Simulation summary

amorphous InGaZnO4, O atom (bonded to 2 In, 1 Ga and 1 Zn; 3.73 Å from the defect) at interstitial H (charge -1; as H on metal; nearest metals Zn at 1.6 Å, Zn at 1.8 Å, In at 2.7 Å, In at 2.7 Å and Zn at 3.2 Å)
functional: HSE06 on r²SCAN geometries
remark: such values missed their lab check; a learned potential made the glass; usually not the lowest form at this charge; includes a lasting rearrangement of the glass
C_Q(¹⁷O): 3.03 MHz